DFT results

| formula | symmetry | functional | result |
|---|---|---|---|
| caesium hydride | Cmcm | the Bethe-Salpeter equation (on r²SCAN's bands) | total oscillator strength f_tot of the first bright exciton 1.49 per nm³; exciton singlet–triplet splitting 218.1 meV; lowest bright exciton oscillator strength for optimally polarised light 4.5 per nm³; Eb^BSE (lowest singlet exciton) 0.526 eV; splitting between the lowest singlet exciton and the first bright exciton 24 meV |
| NaLiS | P4/nmm | the Bethe-Salpeter equation (on r²SCAN's bands) | total oscillator strength f_tot of the first bright exciton 3.26 per nm³; exciton singlet–triplet splitting 57.2 meV; lowest bright exciton oscillator strength for optimally polarised light 4.9 per nm³; Eb^BSE (lowest singlet exciton) 0.365 eV; splitting between the lowest singlet and the lowest bright exciton 0.000 meV; energy difference ΔE between the first non-dark singlet state and the lowest singlet state 0.000 meV |
| TlGeF₃ | Cm | the Bethe-Salpeter equation (on r²SCAN's bands) | total oscillator strength f_tot of the first bright exciton 0.52 per nm³; exciton singlet–triplet splitting 604.1 meV; Eb^BSE (lowest singlet exciton) 0.828 eV; splitting between the lowest singlet and the lowest bright exciton 0.000 meV |
| K(NH3)2NH2 | C2221 | the Bethe-Salpeter equation (on r²SCAN's bands) | total oscillator strength f_tot of the first bright exciton 1.10 per nm³; exciton singlet–triplet splitting 290.1 meV; lowest bright exciton oscillator strength for optimally polarised light 3.3 per nm³; Eb^BSE (lowest singlet exciton) 1.123 eV; splitting between the lowest singlet and the lowest bright exciton 35 meV; energy difference ΔE between the first non-dark singlet state and the lowest singlet state 35 meV |
| scandium thiophosphate | P1̄ | the Bethe-Salpeter equation (on r²SCAN's bands) | total oscillator strength f_tot of the first bright exciton 0.18 per nm³; exciton singlet–triplet splitting 78.2 meV; lowest bright exciton oscillator strength for optimally polarised light 0.5 per nm³; Eb^BSE (lowest singlet exciton) 0.463 eV; splitting between the lowest singlet and the lowest bright exciton 5 meV |
| germanium(II) fluoride | P2₁2₁2₁ | the Bethe-Salpeter equation (on r²SCAN's bands) | total oscillator strength f_tot of the first bright exciton 8.06 per nm³; exciton singlet–triplet splitting 1169.7 meV; Eb^BSE (lowest singlet exciton) 1.152 eV; splitting between the lowest singlet and the lowest bright exciton 92 meV |